With r²SCAN+rVV10, we obtain for Ti₄CoHg₃ (space group P4/mmm, #123) a density of states within about 0.2 eV of the Fermi level of 0.589 states/eV per atom, a spin polarisation near the Fermi level of 26.29 % and a largest spin moment on one atom of 1.583 μB.
With SCAN, we obtain for Si13C (space group Imm2) (at 15 GPa) a calculated band gap of 0.00 eV.
Calculations on Ba₂SrTi₃O₉ (space group Amm2, #38) (-4.5% biaxial strain in the (010) plane) with DFT (PBEsol) yield a hole mass (harmonic mean over directions) of 1.134 m_e, an energy relative to the unstrained cell of 63.06 meV/atom and a mean in-plane stress, positive in tension of -19.60 GPa.
Calculations on BaCuPb₂ (space group Cmcm, #63) (on the lattice of BaCuSn2) with HSE06 hybrid DFT yield a density of states within about 0.2 eV of the Fermi level of 0.351 states/eV per atom.